{"formula": "BaSr2CaSb2O", "sg": "I4mm, tetragonal", "xc": "HLE16", "hole effective mass (harmonic mean over directions) [m0]": 0.430}
{"formula": "CaLaAgTe3", "sg": "P21/m", "xc": "r2SCAN", "hole effective mass (harmonic mean over directions) [m0]": 0.449, "G_H [GPa]": 21.07, "VRH Young's modulus [GPa]": 53.64, "polycrystalline Poisson's ratio ν (Hill average)": 0.273, "longitudinal acoustic velocity (polycrystalline average) [km/s]": 3.406, "aggregate shear-wave velocity V_S [km/s]": 1.904}
{"formula": "Ca2HgBr6 (calcium mercury bromide)", "sg": "C2/m, monoclinic", "case": "two-dimensional (2D) nanosheet, 2-layer", "xc": "LDA", "hole effective mass (harmonic mean over directions) [m0]": 0.879}
{"formula": "Au4ZnCdSi2Se8", "sg": "Pm, monoclinic", "xc": "PBEsol", "remark": "doubtful", "hole effective mass (harmonic mean over directions) [m0]": 0.527}
{"formula": "In2SiS3", "sg": "P-1, triclinic", "case": "two-dimensional (2D) nanosheet, 1-layer-thick film", "xc": "r2SCAN+rVV10", "hole effective mass (harmonic mean over directions) [m0]": 1.917}
{"formula": "ScSiTe3", "sg": "P-31m", "xc": "rev-vdW-DF2", "hole effective mass (harmonic mean over directions) [m0]": 0.275, "G_H [GPa]": 17.43, "VRH Young's modulus [GPa]": 42.83, "elastic stiffness c11 [GPa]": 75.35, "elastic stiffness c12 [GPa]": 17.80}
{"formula": "ordered ZnS0.75Te0.25", "sg": "I-42m, tetragonal", "xc": "r2SCAN-L", "hole effective mass (harmonic mean over directions) [m0]": 0.361}
{"formula": "Tl2SeBr6", "sg": "I4/m, tetragonal", "xc": "PBEsol", "remark": "doubtful", "hole effective mass (harmonic mean over directions) [m0]": 1.085}
{"formula": "LiCrBr4 (lithium chromium bromide)", "sg": "P2/m, monoclinic", "case": "two-dimensional (2D) nanosheet, 2-layer", "xc": "r2SCAN+rVV10", "hole effective mass (harmonic mean over directions) [m0]": 0.856, "largest on-site spin moment [Bohr magnetons]": 2.954}
{"formula": "Sr2LaTaO6 (strontium lanthanum tantalum oxide)", "sg": "C2/m, monoclinic", "xc": "LDA", "hole effective mass (harmonic mean over directions) [m0]": 3.222}
{"formula": "BaMg2S3 (barium magnesium sulfide)", "sg": "Immm, orthorhombic", "xc": "r2SCAN", "hole effective mass (harmonic mean over directions) [m0]": 0.542}
{"formula": "Ga3AlSeTe5", "sg": "Cm, monoclinic", "xc": "r2SCAN+rVV10", "hole effective mass (harmonic mean over directions) [m0]": 0.678}
{"formula": "MgZnGaPN4", "sg": "Pc", "xc": "HSE06", "hole effective mass (harmonic mean over directions) [m0]": 1.262, "G_H [GPa]": 101.7, "VRH Young's modulus [GPa]": 257.8, "ΔH_mix relative to Mg2GaPN4 (Pmn21) and Zn2GaPN4 (Pmn21) [meV atom⁻¹]": -5.081, "polycrystalline Poisson's ratio ν (Hill average)": 0.268, "longitudinal acoustic velocity (polycrystalline average) [km/s]": 8.223}
{"formula": "Ba2PbBr3I3", "sg": "P-62m, hexagonal", "xc": "PBEsol", "hole effective mass (harmonic mean over directions) [m0]": 0.727, "G_H [GPa]": 15.36, "VRH Young's modulus [GPa]": 39.81, "elastic stiffness c11 [GPa]": 52.84, "elastic stiffness c12 [GPa]": 22.51, "elastic stiffness c13 [GPa]": 25.19}
{"formula": "AgAu2VSe4 (silver gold vanadium selenide)", "sg": "P-42m, tetragonal", "xc": "r2SCAN", "hole effective mass (harmonic mean over directions) [m0]": 0.430}
{"formula": "LaBiO3 (lanthanum bismuth oxide)", "sg": "P2_1/c, monoclinic", "xc": "TASK", "remark": "doubtful", "hole effective mass (harmonic mean over directions) [m0]": 2.572}
{"formula": "Ba4Sr2N3H3", "sg": "C2/m", "xc": "r2SCAN", "remark": "doubtful", "hole effective mass (harmonic mean over directions) [m0]": 1.325}
{"formula": "In2Ga2S3Se", "sg": "Cm, monoclinic", "xc": "EV93", "hole effective mass (harmonic mean over directions) [m0]": 0.508}
{"formula": "GeBiTe3", "sg": "P-31m, trigonal", "xc": "r2SCAN+D3(BJ)", "hole effective mass (harmonic mean over directions) [m0]": 0.391}
{"formula": "RbMgAgTe2 (rubidium magnesium silver telluride)", "sg": "I-4m2, tetragonal", "xc": "PBEsol", "remark": "doubtful", "hole effective mass (harmonic mean over directions) [m0]": 0.881}
{"formula": "Ta2WMoO11 (tantalum tungsten molybdenum oxide)", "sg": "R3m, rhombohedral", "case": "two-dimensional (2D) nanosheet, 1-layer-thick film", "xc": "HSE06", "remark": "doubtful", "hole effective mass (harmonic mean over directions) [m0]": 1.484}
{"formula": "Sr5SnSe6 (strontium tin selenide)", "sg": "C2/m, monoclinic", "xc": "r2SCAN", "remark": "doubtful", "hole effective mass (harmonic mean over directions) [m0]": 2.014}
{"formula": "Sr2SnS3 (strontium tin sulfide)", "sg": "C2/c, monoclinic", "xc": "HSE06", "remark": "doubtful", "hole effective mass (harmonic mean over directions) [m0]": 0.458}
{"formula": "In3GaAl8As12 (indium gallium aluminum arsenide)", "sg": "Cm, monoclinic", "xc": "r2SCAN-L", "hole effective mass (harmonic mean over directions) [m0]": 0.238}